Calculated properties

AgCdInSe3 (space group Cm), Cd vacancy by r2SCAN+rVV10 with HSE06 band edges (remark: further charges may be stable) -> unpaired-electron count n_unp at a net charge of -1 1, unpaired-electron count n_unp at a net charge of -2 0.00
zinc blende Ge0.5Si0.5 (space group F-43m, #216), lanthanum substitutional on silicon (LaSi) by r2SCAN with HSE06 band edges -> FWHM at 300 K of the luminescence from hole capture by a centre of charge -1 0.27 eV
HoZrSb (space group I4/mmm), (103) surface, ending in half a plane of Zr over Sb by r2SCAN+rVV10 -> work function φ 3.82 eV
PBr7 (space group Pnma), (011) surface, ending in Br over 2 Br by r2SCAN+rVV10 -> surface energy per unit area 0.14 J/m²
monoclinic HfO2 (space group P21/c, #14), calcium-aluminum pair (CaHf–AlHf) by r2SCAN (remark: the host may rearrange around Al_Hf–Ca_Hf(-1)) -> (−1/−3) charge transition level above the VBM 1.06 eV
HfZrO4 (space group P-4m2), (101) surface, ending in O over O and HfZr by r2SCAN -> mean surface energy γ 1.31 J/m², filled surface-state level above Ev 0.50 eV, half the trace of the mean surface stress tensor (tensile positive) 5.0 N/m
YSc3O6(001) (space group P21/m, #11), O-terminated, with ScO beneath, from the bulk band edges by HSE06 -> VBM depth below vacuum 6.45 eV
ScCrO3(001) (space group Pnma, #62), terminated by 2 O, with O beneath, from the bulk band edges by r2SCAN+U -> electron affinity (EA) 2.69 eV
Ag2HgSiSe4(103) (space group I-42m, #121), Se-terminated, with Si beneath, from the bulk band edges by HSE06 -> electron affinity (EA) 5.03 eV
BaSn3O4(11-20) (space group P-62c, #190), Sn-terminated, with Sn and 2 O beneath, from the bulk band edges by HSE06 -> electron affinity (EA) 2.90 eV
MgInGaF6(0001) (space group P312, #149), terminated by half a plane of In, with 3 F beneath by r2SCAN -> outward displacement of the outermost In atoms relative to the slab centre -0.43 angstrom
C16H12CdCl2N4O2(001) (space group C2/c, #15), H-terminated, with H and H beneath, from the bulk band edges by HSE06 -> electron affinity (EA) 1.93 eV
Sn2WO5(100) (space group P21/c, #14), O-terminated, with Sn beneath by r2SCAN+rVV10 -> outward displacement of the outermost O atoms relative to the slab centre -0.06 angstrom
MnFe2Ge3 (space group Cmmm, #65), neutral manganese vacancy (VMn), Mn-rich limit by r2SCAN -> formation enthalpy 1.03 eV
PbS (space group I4/mmm, #139) by r2SCAN+rVV10 -> exfoliation energy 15.7 meV/Å^2, exfoliation energy 69 meV per atom, E_exf (lower-energy stacking) 28.8 meV/Å^2, monolayer IP 4.61 eV
Mg1.857Mn0.143Si (space group Fm-3m), random alloy by r2SCAN -> average sphere-integrated spin moment magnitude per Mn atom 4.12 μB
Ba2CoO4 (space group Pnma) by r2SCAN+U -> magnetic moment 0.00 μB/atom
D019 Fe3Sn(0001), Fe3Sn-terminated, with Fe3Sn beneath by r2SCAN -> magnetic moment within the atomic spheres of the uppermost Fe atoms 2.98 μB
BiCdS2Br (space group C2/m, #12), bismuth-on-cadmium antisite (BiCd), Wyckoff 2c, x = 0, y = 0, z = 0.5 by HSE06 (remark: further charges may be stable) -> (+1/0) charge transition level above the VBM 2.58 eV, (+1/0) charge transition level below the CBM 0.00 eV
GdPtSb(111) (space group F-43m, #216), Sb-terminated, with Pt beneath, from the bulk band edges by HSE06 -> electron affinity (EA) 4.29 eV
InGaZnO4 (space group P2/m, #10), vacancy-silicon pair (VGa–SiGa), ordered alloy by r2SCAN (remark: Si_Ga–v_Ga can rearrange into a lower defect; v_Ga can rearrange into a lower defect) -> E_bind (positive = bound) for Si_Ga^{•} + V_Ga′′′ ⇌ (Si_Ga–V_Ga)′′ 1.42 eV
Ba2CaTe3 (space group P-3m1, #164), barium vacancy (VBa) by r2SCAN+rVV10 with HSE06 band edges -> (−1/−2) charge transition level above the VBM 0.68 eV, (−1/−2) charge transition level below the CBM 1.50 eV
Ga2S3 (space group Imm2, #44), neutral gallium vacancy (VGa), Ga-rich limit by r2SCAN -> formation enthalpy 3.78 eV
Ba2SrWO6 (space group R-3, #148), strontium-on-barium antisite (SrBa) by HSE06 -> (+2/0) charge transition level above the VBM 1.03 eV, (+2/0) charge transition level below the CBM 3.40 eV
dolomite-type MgSn(BO3)2(0001), terminated by half a plane of Mg, with BO3 beneath by r2SCAN -> surface energy per unit area 1.30 J/m²
PtTi4S8 (space group C2/m), (001) surface, ending in 2 S over 2 Ti by r2SCAN -> work function φ 5.71 eV
BiIn2S4 (space group P4/nnc), neutral Bi vacancy, Bi-rich by r2SCAN+rVV10 -> formation enthalpy 2.49 eV
monoclinic ZrO2 (space group P21/c, #14), fluorine-chlorine pair (FO–ClO) by HSE06 -> E_bind (positive = bound) for Cl_O^{•} + F_O^{•} ⇌ (Cl_O–F_O)^{••} 0.03 eV, E_bind (positive = bound) for Cl_O^{×} + F_O^{•} ⇌ (Cl_O–F_O)^{•} 0.19 eV, E_bind (positive = bound) for Cl_O^{×} + F_O^{×} ⇌ (Cl_O–F_O)^{×} 0.37 eV, E_bind (positive = bound) for Cl_O′ + F_O^{×} + e⁻ ⇌ (Cl_O–F_O)′′ 0.37 eV
ceria (CeO2), scandium substitutional on cerium (ScCe) by HSE06 -> metastable (0/−1) charge transition level above the VBM 0.79 eV, metastable (0/−1) charge transition level below the CBM 2.73 eV
BaMg5As4 (space group P-3m1, #164), native magnesium interstitial (Mg_i), defect formation energy minimized over growth conditions by r2SCAN with HSE06 band edges (remark: further charges may be stable) -> defect formation energy ΔHD,q (q = +2, EF = EV) -0.85 eV, defect formation energy ΔHD,q (q = +1, EF = EV) 0.47 eV, defect formation energy ΔHD,q (q = 0, EF = EV) 1.83 eV
Li6Ho(BO3)3 (space group P21/c, #14), holmium-on-lithium antisite (HoLi), crystallographic site 4e, x/a = 0.43, y/b = 0.0, z/c = 0.32 by r2SCAN with HSE06 band edges (remark: further charges may be stable) -> number of unpaired non-4f electrons (q = +2) 0.00, number of unpaired non-4f electrons (q = +1) 1, number of unpaired non-4f electrons (q = 0) 0.00, number of unpaired non-4f electrons (q = -2) 0.00
columbite-type ZnV2O6, native vanadium interstitial by HSE06 (remark: further charges may be stable) -> (+5/+4) charge transition level above the VBM 1.64 eV, (+5/+4) charge transition level below the CBM 1.86 eV, (+4/+2) charge transition level above the VBM 2.22 eV, (+4/+2) charge transition level below the CBM 1.29 eV, (+2/−1) charge transition level above the VBM 2.34 eV, (+2/−1) charge transition level below the CBM 1.16 eV